BeZnGe2As4 in I-42m, Te substituting for As, 1 in 16; vdW-DF3-opt2 (remark: doubtful: it includes the strain energy of another functional's geometry); substitution energy E_sub 0.3 eV
hexagonal ZnTa3C2 in P6_3/mmc, nitrogen-for-carbon substitution (N_C), 1/16 substitution; r²SCAN+SOC; substitution energy E_sub -0.5 eV
trigonal HfCu2P2 in P-3m1, tantalum-for-hafnium substitution (Ta_Hf), 1/6 substitution; DFT (PBEsol); substitution energy E_sub 1.9 eV
trigonal AlCo2Si2 in P-3m1, zinc-for-cobalt substitution (Zn_Co), 1/12 substitution; DFT (r2SCAN); substitution energy E_sub 1.8 eV
Si-III, substitutional chromium (Cr_Si), 1/64 substitution; PET-OMat-S (machine-learned potential); substitution energy E_sub 1.5 eV
SrSc2O4 in Fd-3m, cubic, mercury-on-scandium substitution, 1 in every 8 substituted; r²SCAN+rVV10; substitution energy E_sub 9.8 eV
tetragonal GeS2 in I-42d, gold-for-germanium substitution (Au_Ge), 1/10 substitution; optB86b-vdW (remark: doubtful: it includes the strain energy of another functional's geometry); substitution energy E_sub 3.1 eV
cubic SnS2 in Fd-3m, tellurium-for-sulfur substitution (Te_S), 1/32 substitution; hybrid DFT (HSE06); substitution energy E_sub 0.8 eV
CsLaTe2 in R3m, Bi substituting for Te (site 1 of 2), 1 in 14; DFT (r2SCAN); substitution energy E_sub 2.8 eV
Co3Se4O10Cl2 in C2/m, In substituting for Co (site 1 of 2), 1 in 6; DFT (PBEsol); substitution energy E_sub -1.5 eV
orthorhombic Al3Ni in Pnma, lead-for-aluminum substitution (Pb_Al) (3-fold site), 1/24 substitution; DFT (PBEsol); substitution energy E_sub 1.9 eV
rhombohedral Zn5Cd3Se4Te4 in R3m, sulfur-for-selenium substitution (S_Se) (site 4 of 4), 1/12 substitution; hybrid DFT (HSE06) (remark: doubtful: it includes the strain energy of another functional's geometry); substitution energy E_sub 0.0 eV
orthorhombic SnSiGe2 in Pmc2_1, indium-for-tin substitution (In_Sn) (site 2 of 2), 1/8 substitution; DFT (PBEsol) (remark: doubtful); substitution energy E_sub 0.3 eV
monoclinic PtBaAs2O8 in C2/m, tin-for-arsenic substitution (Sn_As), 1/6 substitution; hybrid DFT (HSE06) (remark: doubtful: two programs disagree under PBEsol); substitution energy E_sub 2.4 eV
YAP (AlYO3), cadmium-for-yttrium substitution (Cd_Y), 1/8 substitution; MACE-MPA-0 (machine-learned potential); substitution energy E_sub 7.1 eV
tetragonal Ta2Si in I4/mcm, molybdenum-for-tantalum substitution (Mo_Ta), 1/16 substitution; r²SCAN+D3(BJ); substitution energy E_sub 0.5 eV
tetragonal VTi2CN2 in I4mm, oxygen-for-carbon substitution (O_C), 1/5 substitution; r²SCAN+rVV10; substitution energy E_sub -4.2 eV
HfTi4Te10 in P-3m1, S substituting for Te (site 5 of 5), 1 in 30; optB88-vdW (remark: doubtful: it includes the strain energy of another functional's geometry); substitution energy E_sub -1.1 eV
B2 AlIr in Pm-3m, rhodium-for-iridium substitution (Rh_Ir), 1/16 substitution; DFT (r2SCAN); substitution energy E_sub -0.3 eV
Ga6TeSe2S3 in P3m1, Zn substituting for Ga (site 3 of 6), 1 in 18; r²SCAN+D3(BJ); substitution energy E_sub 0.6 eV
monoclinic Al2In3AsSb4 in C2, phosphorus-for-antimony substitution (P_Sb) (site 3 of 4), 1/12 substitution; r²SCAN+SOC (remark: doubtful: it includes the strain energy of another functional's geometry); substitution energy E_sub -0.5 eV
scheelite-type ScVO4 in I4_1/a, No. 88, substitutional Na on the Sc site, 1 in every 4 substituted; DFT (r2SCAN); substitution energy E_sub 8.9 eV
CaMg4Pd2 in P42/mnm, Cd substituting for Mg, 1 in 16; PET-OMAD-S (machine-learned potential); substitution energy E_sub -0.1 eV
1T-TiTe2 in P-3m1, cobalt-for-titanium substitution (Co_Ti), 1/9 substitution; hybrid DFT (HSE06) (remark: doubtful: it includes the strain energy of another functional's geometry); substitution energy E_sub 2.3 eV